Calculated properties

At the r2SCAN level, KZn4AsP2 (R-3m, No. 166) (at 300 kelvin) shows a phonon frequency below which 50% of the heat is carried of 57 cm⁻¹ and a phonon frequency below which 90% of the heat is carried of 140 cm⁻¹.
At the r²SCAN+rVV10 level, the rubidium cadmium bromide RbCdBr3 (Pnma, No. 62) (at 300 kelvin) shows a phonon frequency below which 50% of the heat is carried of 27 cm⁻¹ and a phonon frequency below which 90% of the heat is carried of 77 cm⁻¹.
According to r²SCAN+rVV10, GaTe (R-3m) (at 300 K) has a phonon frequency below which 50% of the heat is carried of 42 cm⁻¹ and a phonon frequency below which 90% of the heat is carried of 80 cm⁻¹.
At the r²SCAN+U level, the manganese scandium tin oxide MnSc2SnO6 (R3, No. 146) (at 300 kelvin) shows a phonon frequency below which 50% of the heat is carried of 67 cm⁻¹ and a phonon frequency below which 90% of the heat is carried of 157 cm⁻¹.
According to r2SCAN, Y2ScInS6 (R3) (at 300 K) has a phonon frequency below which 50% of the heat is carried of 42 cm⁻¹ and a phonon frequency below which 90% of the heat is carried of 113 cm⁻¹.
At the r2SCAN level, HfSnO4 (I-4m2) (at 300 K) shows a phonon frequency below which 50% of the heat is carried of 78 cm⁻¹ and a phonon frequency below which 90% of the heat is carried of 225 cm⁻¹.
At the r2SCAN level, Y(CN2)F (Cmcm, No. 63) (at 600 kelvin) shows a phonon frequency below which 50% of the heat is carried of 94 cm⁻¹ and a phonon frequency below which 90% of the heat is carried of 254 cm⁻¹.
According to r2SCAN, alpha-LiGaO2 (at 300 kelvin) has a phonon frequency below which 50% of the heat is carried of 124 cm⁻¹ and a phonon frequency below which 90% of the heat is carried of 290 cm⁻¹.
At the r2SCAN level, Ca2BN2Cl (Pnma, No. 62) (at 300 kelvin) shows a phonon frequency below which 50% of the heat is carried of 78 cm⁻¹ and a phonon frequency below which 90% of the heat is carried of 194 cm⁻¹.
At the r²SCAN+rVV10 level, TiP2Se6 (R3, No. 146) (at 600 kelvin) shows a phonon frequency below which 50% of the heat is carried of 36 cm⁻¹ and a phonon frequency below which 90% of the heat is carried of 88 cm⁻¹.
At the r2SCAN level, InHfSbO6 (P-31c, No. 163) (at 300 kelvin) shows a phonon frequency below which 50% of the heat is carried of 56 cm⁻¹ and a phonon frequency below which 90% of the heat is carried of 182 cm⁻¹.
According to r2SCAN, VFeRuAl intermetallic (F-43m, No. 216) (at 600 kelvin) has a phonon frequency below which 50% of the heat is carried of 131 cm⁻¹ and a phonon frequency below which 90% of the heat is carried of 275 cm⁻¹.